[r2SCAN] monoclinic SrAu3Sn2 (C2/m): absorption cross section per particle volume (C_abs/V) for a small sphere immersed in water, 400 to 700 nm = 15 μm²/μm³, absorption cross section per particle volume (C_abs/V) for a small sphere immersed in water, 700 to 1350 nm = 4.2 μm²/μm³
[r2SCAN] rhombohedral PdTi3Se6 (R-3): computed Eg = 0.00 eV
[r2SCAN] tetragonal LaY2MgO (P4/mmm) (remark: metallic, and in good metals electrons carry most of the heat): B/G ratio = 1.65, longitudinal wave velocity = 4.89 km/s, transverse sound velocity = 2.83 km/s, vm = 3.14 km/s, Debye temp. = 324 K, amorphous limit of the lattice thermal conductivity = 0.70 W/(m K)
[r2SCAN] Sc2MgAg (P4/mmm): interband contribution to ε2 at 3 eV = 8.3, interband contribution to ε2 at 5 eV = 7.0
[r2SCAN] orthorhombic Mg2CuGa (Cmcm): density of states at the Fermi level = 0.31 per eV per atom
[r2SCAN] tetragonal SrLaGe4 (I-4m2): cell volume per atom = 24.7 Å³/atom
[r2SCAN+rVV10] orthorhombic Rb2HgBr3Cl (Immm): me*[010] = 0.44 m_0, electron effective mass me* along the a direction = 0.50 m_0, me*[001] = 0.84 m_0
[r2SCAN+rVV10 shifted to the HSE06 gap] orthorhombic Ca5As4 (Cmce): computed absorption onset relative to the band gap = 0.50 eV, direct optical absorption onset E_onset at 10 μm⁻¹ = 2.65 eV, linear absorption coefficient (direct transitions, 589 nm) = 3.4 per μm, theoretical maximum power conversion efficiency of a 0.5 μm thick solar cell from direct absorption = 16.5 %